Formula & Symmetry & Case & Theory & Remark & Ag local moment for q = +3 (PAW sphere) [μ_B] \\
\hline
alpha-quartz SiO2 & P3221 & Ag on Si's site & r²SCAN & the spin is unsure & 0.00 \\